Calculated properties

Crystal & Space group & Functional & Result \\
\hline
orthorhombic Sc2Rh5Si & Pbam & DFT (r2SCAN) & N(EF) 0.51 per eV per atom \\
hexagonal Y3PdAl5 & P-62m & DFT (r2SCAN) & Vzz(Y) -4.73 ×10²¹ V/m²; Y quadrupolar asymmetry parameter ηQ 0.49; Vzz(Pd) -1.45 ×10²¹ V/m²; Pd quadrupolar asymmetry parameter ηQ 0.00; absolute value of eQV_zz/h at the palladium nucleus 23.1 MHz; highest Pd NQR frequency 6.92 MHz \\
orthorhombic SmPd2Si & Pnma & DFT (r2SCAN) & samarium 5d density of states at the Fermi energy per eV per samarium atom 0.55; palladium 4d density of states at the Fermi energy per eV per palladium atom 0.18; silicon 3p density of states at the Fermi energy per eV per silicon atom 0.39 \\
triclinic LaBePuN3 & P-1 & DFT (r2SCAN) & calculated bandgap energy 0.5 eV \\